DFT results

gaseous Co(CO)2(NO)(NCMe), name: (acetonitrile)dicarbonyl(nitrosyl)cobalt | ωB97X-D3(BJ) | N–Co–N angle: 114 deg